- amorphous indium zinc oxide with an atomic In:Zn ratio of 2:1, O atom (bonded to 3 In and 1 Zn at 1.89 to 2.53 Å), defect-free, quenched sample 7: r2SCAN with semicore states (remark: such values missed their lab check; a learned potential made the glass) ¹⁷O quadrupolar coupling constant C_Q -2.02 MHz
- gaseous Cu(P(CH2)(CH3)2)Cp: ωB97X-D3(BJ) dipole moment 5.28 D
- centrosymmetric orthorhombic (Pbcn) HfO2 with Mg dopants on 3.12% and Mo dopants on 3.12% of the metal sites, stress-free, one quasi-random Hf30MgMoO64 cell: DFT (LDA) (remark: not checked against measurements) minimum pseudocubic lattice parameter 4.869 angstrom, length of the middle pseudocubic axis 5.139 angstrom, longest cell edge in the pseudocubic setting 5.640 angstrom
- the aqueous cleavage of the Si-O bond of Si(OH)F2-OSiH3 (a cluster model of SiO2) by H3PO4, 1 further explicit water, etchant at 1 mol/L, associative path: ωB97M-V/SMD//B3LYP-D4 (remark: this method missed its lab check) electronic energy ΔE of the product complex referenced to the free reactants -27.8 kJ mol⁻¹
- hydroxylated rutile SnO2(110) at terminal and bridging OH coverages of 4.7 and 4.7 per nm², reaction OH* + NH3 → NH2* + H2O (surface group's replacement), 1.29 nm² cell: HSE06-D3(BJ)//r2SCAN+rVV10 (remark: not checked against measurements; sensitive to the slab's thickness) adsorption energy prior to reaction, negative for binding -0.58 eV, energy of the adsorbed products relative to the separated reactants, before desorption -0.28 eV
- cubic MgO in Fm-3m, Ga_Mg-F_O complex, charge +1, spin 1/2, about C4v symmetry, nucleus: Ga with 5 O at 1.94 to 2.15 Å, part of the defect and with the most spin: PBEsol on HSE06 geometries (remark: this charge is never the stable one) nuclear quadrupole coupling constant (NQCC) of gallium-69 -16.2 MHz, site spin magnetisation (Voronoi-cell integration) 0.356 electrons
- alpha-Ge, Cd_Ge, at the measured lattice, charge 0, spin 1, about C3v symmetry, nucleus: Ge with 4 Ge at 2.44 to 2.45 Å, 3.93 Å from the atom with the most spin, mean of 3 alike: DD-PBE0 on HSE06 geometries (remark: probably depends on the cell's size; sensitive to the k-mesh; the isotropic part lacks core polarization) a_iso(⁷³Ge) -0.94 MHz, ⁷³Ge anisotropic hf coupling A_aniso (A∥ = A_iso + 2A_aniso) -0.64 MHz
- β-Ga2O3 in C2/m, C_O-C_O complex, charge +1, spin 1/2, on the O site with 3 Ga at a mean 1.91 Å and the O site with 3 Ga at a mean 1.91 Å, about Ci symmetry, nucleus: C with 1 C at 1.30 Å and 2 Ga at 1.97 to 2.13 Å, part of the defect and with the most spin, mean of 2 alike: DD-PBE0 on HSE06 geometries isotropic HFCC for ¹³C -5.13 MHz, ¹³C anisotropic hyperfine parameter b (A∥ = a + 2b) 24.3 MHz, site spin magnetisation (Voronoi-cell integration) 0.237 electrons